First-principles data

When the Cl_O defect in melt-quenched amorphous InGaZnO4 (quench rate: 3 K/ps) (E_F at CBM, vs. ½Cl2 and ½O2, original O-site coordination: 1 Zn (1.98 Å) + 3 In (2.15, 2.17, 2.19 Å)) is calculated with DD-PBE0 (remark: a learned potential made the glass; not checked against measurements; one site in one model), the formation energy (charge +1) is 2.44 eV.
We ran r2SCAN+rVV10//rev-vdW-DF2 on Mo(111) slab with adsorbed atomic H (remark: the same calculation in rev-vdW-DF2 missed its lab check) and found that its formation energy (against H2(g)) is -0.68 eV.